{"compound": "BaNb5VO16", "space_group": "Amm2", "method": "PBE+U", "volume [Å³/atom]": 13.5}